With MS0, we obtain for Cd4KRbCs2P4 in C2/m, #12 ((010) plane strained biaxially by +1%) a calculated smallest direct gap of 0.589 eV.
Calculations on GaV2Si in P6_3/mmc, #194 with DFT (PBEsol) yield a bulk modulus of 137 GPa.
Calculations on Sn2Li2La3 in Immm, #71 ((001) plane strained biaxially by -1.2%) with r2SCAN meta-GGA yield a lattice constant a of 4.586 Å, a lattice constant b of 4.689 Å, a lattice constant c of 19.09 Å, a density of 5.404 g/cm³, a mean distance to the nearest neighbour of 2.939 Å and a shortest distance from Sn to its first shell of neighbours of 2.717 Å.
With HSE06+D3(BJ), we obtain for TeS2 in P-3m1, #164 a formation energy of 0.04 eV per atom.
Calculations on Nb6C in P-31m (on the lattice of Zr6C) with HSE06 hybrid DFT yield a density of states within about 0.2 eV of the Fermi level of 0.921 states/eV per atom.
Calculations on Pd2Se3 in Cmcm, #63 with HSE06 hybrid DFT yield a calculated smallest direct gap of 0.967 eV and a median energy of the optical transitions of 3.295 eV.
With DFT (PBEsol), we obtain for MgHg5SeTe5 in P3m1 (-2.25% uniaxial strain along [1-100], other dimensions held) an energy relative to the unstrained cell of 3.400 meV/atom and a uniaxial stress, positive in tension of -1.492 GPa.
Calculations on Mg3BeS4 in I-42m, #121 with r2SCAN meta-GGA yield a calculated smallest direct gap of 3.992 eV.
With DFT-LDA, we obtain for Mg3STe2 in Imm2, #44 a calculated smallest direct gap of 1.886 eV.
With MACE-MPA-0 (machine-learned potential), we obtain for ScHf3C2S2 in P3m1 a bulk modulus of 162 GPa.
With MACE-MPA-0 (machine-learned potential), we obtain for NbTaTi in P3m1, #156 a formation energy of 0.03 eV per atom.
Calculations on C32H34N2O2S2 in P-1, #2 (pressure: 1.5 GPa) with HSE06+D3(BJ) (remark: doubtful: the cell isn't fully relaxed; without LO-TO splitting) yield a highest zone-center phonon frequency of 3264 cm⁻¹.
Calculations on FeK2Se2 in Ibam, #72 with HISS (remark: doubtful: it relaxed to a cell whose proportions differ from the given one's by over 8%) yield a volume of 30.4 Å³ per atom.
With rev-vdW-DF2, we obtain for Sr2Al2Te5 in P-3m1 (on the lattice of Ca2Al2Te5) (remark: doubtful: the gap is so narrow that the bands may be inverted) a mean electron effective mass of 0.14 electron masses.
With DFT (PBEsol), we obtain for NiY2O4 in I4/mmm, #139 a net magnetic moment of 0.00 μB per atom.
Calculations on TiLi2Cl6 in P-31m, #162 with CAM-B3LYP yield a calculated smallest direct gap of 6.717 eV.